Calculated properties

orthorhombic MnFeO3 (#73), gap: own, wavelength: 614, thickness: 200 by r²SCAN+U with independent particles and r²SCAN+U's gap → optical absorption coefficient α at 614 nm 3.86 per μm, theoretical maximum solar cell efficiency for a film 200 nm thick 19.2 %, electronic contribution to the relative permittivity at the independent-particle level 6.32